Q: What does MACE-MPA-0 (machine-learned potential) give for SrIrGe3 (space group I4mm) (+1.5% uniaxial strain along [110])?
A: The energy relative to the unstrained cell is 1.103 meV/atom and the uniaxial stress, positive in tension is 1.127 GPa.

Q: What does PET-OMat-S (machine-learned potential) give for Pb4Ge3Sn (space group Cmm2, No. 35) ((100) in-plane biaxial strain of +3%, no out-of-plane cell relaxation) (remark: doubtful: it relaxed to a cell whose proportions differ from the given one's by over 8%)?
A: The energy relative to the unstrained cell is 13.96 meV/atom and the mean in-plane stress, positive in tension is 1.986 GPa.

Q: What does SevenNet-l3i5 (machine-learned potential) give for WCo2Zn (space group P4/mmm, No. 123) (biaxially strained by -2.4% in the (001) plane) (remark: doubtful: it relaxed to a cell whose proportions differ from the given one's by over 8%)?
A: The energy relative to the unstrained cell is 19.77 meV/atom and the mean in-plane stress, positive in tension is -11.18 GPa.

Q: What does SevenNet-0 (machine-learned potential) give for RhAlCu2 (space group Pmm2) (-3% biaxial strain in the (001) plane, other dimensions held)?
A: The energy relative to the unstrained cell is 22.82 meV/atom and the mean in-plane stress, positive in tension is -9.869 GPa.

Task: estimate the DFT (PBEsol) result for HgZn3S3Te (space group R3m, No. 160) ((0001) in-plane biaxial strain of +1.6%, no out-of-plane cell relaxation).
Answer: energy relative to the unstrained cell 4.416 meV/atom and mean in-plane stress, positive in tension 2.054 GPa

Q: What does DFT (PBEsol) give for InAlWO6 (space group P-31c) (-1.2% biaxial strain in the (11-20) plane)?
A: The energy relative to the unstrained cell is 3.302 meV/atom and the mean in-plane stress, positive in tension is -3.703 GPa.

Task: estimate the PET-OMat-S (machine-learned potential) result for B2 MnPd (biaxially strained by -1.2% in the (001) plane) (remark: not the ground state).
Answer: energy relative to the unstrained cell -0.513 meV/atom and mean in-plane stress, positive in tension 0.338 GPa

Task: estimate the MACE-MPA-0 (machine-learned potential) result for Fe5Co2 (space group C2/m) (+3% uniaxial strain along [010]).
Answer: energy relative to the unstrained cell 5.261 meV/atom and uniaxial stress, positive in tension 4.614 GPa

Q: What does PET-OMat-S (machine-learned potential) give for LaPtGaN (space group P4/nmm, No. 129) (-1.2% uniaxial deformation along [100])?
A: The energy relative to the unstrained cell is 0.601 meV/atom and the uniaxial stress, positive in tension is -0.923 GPa.

Q: What does SevenNet-0 (machine-learned potential) give for GeO2 (space group C2/m) (+0.5% uniaxial strain along [001])?
A: The energy relative to the unstrained cell is 0.040 meV/atom and the uniaxial stress, positive in tension is 0.118 GPa.

Q: What does PET-MAD-S 1.6 (machine-learned potential) give for hexagonal ditantalum nitride (space group P-31m, No. 162) (+2.4% strain along the [1-100] axis, no transverse cell relaxation)?
A: The energy relative to the unstrained cell is 8.700 meV/atom and the uniaxial stress, positive in tension is 8.505 GPa.

Q: What does SevenNet-l3i5 (machine-learned potential) give for scandium(III) sulfide (Sc2S3) (space group Fddd, No. 70) (biaxially strained by +1.2% in the (001) plane)?
A: The energy relative to the unstrained cell is 2.065 meV/atom and the mean in-plane stress, positive in tension is 1.259 GPa.